{"compound": "Dy2MgPd2", "space_group": "P4/mbm", "method": "DFT-r2SCAN", "mean atomic volume [Å3/atom]": 22}
{"compound": "NaNbO2", "space_group": "P63/mmc", "method": "r2SCAN+rVV10", "ΔHf [eV atom⁻¹]": -2.5}
{"compound": "Rh2Ga2Ge", "space_group": "P-3m1", "method": "DFT-r2SCAN", "ΔHf [eV atom⁻¹]": -0.5}
{"compound": "TlZrTe2", "space_group": "R-3m", "system": "(10-17) face", "method": "r2SCAN+rVV10", "remark": "perhaps lowered by a distortion", "surface energy σ [J/m²]": 0.4}
{"compound": "KIr2B2", "space_group": "I4/mmm", "system": "(001) face", "method": "r2SCAN+rVV10", "work function Φ [eV]": 1.5}
{"compound": "BP", "space_group": "P3m1", "system": "(01-11) surface", "method": "DFT-r2SCAN", "surface energy σ [J/m²]": 2.3}
{"compound": "Pd5PbP", "space_group": "P4/mmm", "method": "DFT-r2SCAN", "magnetic moment per atom [μ_B/atom]": 0.0}
{"compound": "chalcopyrite CuAlS2", "system": "(101) face", "method": "HSE06, with the vacuum from r2SCAN", "depth of the HSE06 conduction band minimum below the vacuum level [eV]": 3.17, "HSE06 ionisation potential (IP) [eV]": 6.32}
{"compound": "BaLa2PdO5", "space_group": "P4/mbm", "method": "DFT-r2SCAN", "mass per unit volume [g/cm3]": 7.09, "decomposition energy (negative if stable) [meV atom⁻¹]": -27, "cohesive energy Ec [eV atom⁻¹]": 6.03}
{"compound": "ferruccite (NaBF4)", "space_group": "Cmcm", "observed": "formation enthalpy = -1843.5 kJ/mol (298 K)", "method": "DFT-r2SCAN", "ΔHf [eV atom⁻¹]": -3.2}
{"compound": "Li4TeI2", "space_group": "P-3m1", "method": "DD-RSH-CAM with spin-orbit coupling", "offset of the lowest direct gap above the band gap calculated with DD-RSH-CAM [eV]": 0.24}
{"compound": "RbCaI3", "space_group": "Pnma", "method": "r2SCAN+rVV10", "mean atomic volume [Å3/atom]": 41}
{"compound": "Ba5B2O2N4", "space_group": "I4/mmm", "method": "DFT-r2SCAN", "ΔHf [eV atom⁻¹]": -1.5}
{"compound": "Si2(CN2)N2", "space_group": "Aea2", "system": "compare: mixture", "method": "DFT-PBE", "V_atom (PBE) [Å3/atom]": 13.55, "ΔEf (PBE) [eV atom⁻¹]": -0.630}
{"compound": "complex of magnesium and an adjacent fourfold-coordinated vacancy in Y2O3 with Δμ(O) set to −4 eV", "method": "r2SCAN (Freysoldt)", "remark": "Fermi level 2 eV below the conduction edge", "ΔEf [eV]": 2.81}
{"compound": "Li2SnO3", "space_group": "C2/m", "method": "DFT-r2SCAN", "shear modulus μ [GPa]": 57.7, "Young's modulus of elasticity [GPa]": 145}